Computed values

crystal, case, theory, remark, result
amorphous InGaZnO4, "O atom (neighbours Ga at 1.81 Å (which has 4 O), In at 2.06 Å (5 O), In at 2.14 Å (5 O); 2.72 Å from the defect) at interstitial H (charge -1; as H on metal; nearest metals In at 1.8 Å, In at 2.0 Å, Ga at 3.0 Å, Ga at 3.0 Å and In at 3.1 Å)", HSE06 on r²SCAN geometries, such values missed their lab check; a learned potential made the glass; usually not the lowest form at this charge; includes a lasting rearrangement of the glass, C_Q (e²qQ/h) of ¹⁷O 6.31 MHz; quadrupolar asymmetry parameter η_Q 0.49
amorphous indium gallium zinc oxide with an atomic ratio of In:Ga:Zn = 1:1:4, "O atom (bonded to 1 Ga and 3 Zn; 3.46 Å from the defect) at an O vacancy holding one H (charge -1; as H on metal; the missing O was bonded to 4 Zn; nearest metals Zn at 1.5 Å, Zn at 1.7 Å, In at 2.1 Å, Zn at 2.7 Å and Zn at 3.3 Å)", r²SCAN, "such values missed their lab check; a learned potential made the glass; it may ionize in a larger cell; metals trap two of the electrons, and in HSE06 such forms are almost never as stable as charge +1", C_Q (e²qQ/h) of ¹⁷O 2.21 MHz; quadrupolar asymmetry parameter η_Q 0.62
amorphous indium gallium oxide with an atomic In:Ga ratio of 3:1, "O atom (bonded to 2 In and 1 Ga; to 3 In and 1 Ga without the defect; 2.52 Å from the defect) at an O vacancy holding one H (charge -1; as H on metal; the missing O was bonded to 2 In and 1 Ga; nearest metals In at 2.0 Å, In at 2.0 Å, In at 3.4 Å, In at 3.4 Å and In at 3.5 Å)", HSE06 on r²SCAN geometries, "such values missed their lab check; a learned potential made the glass; metals trap two of the electrons, and in HSE06 such forms are almost never as stable as charge +1", C_Q (e²qQ/h) of ¹⁷O 3.57 MHz
amorphous indium gallium zinc oxide with an atomic ratio of In:Ga:Zn = 5:1:6, "O atom (bonded to 3 In and 1 Zn; 3.36 Å from the defect) at interstitial H (charge -1; as a hydroxyl; nearest metals In at 2.2 Å, Zn at 2.4 Å, Zn at 2.5 Å, In at 2.5 Å and In at 2.9 Å)", r²SCAN, "such values missed their lab check; a learned potential made the glass; metals trap two of the electrons, and in HSE06 such forms are almost never as stable as charge +1; includes a lasting rearrangement of the glass", C_Q (e²qQ/h) of ¹⁷O -1.49 MHz; quadrupolar asymmetry parameter η_Q 0.68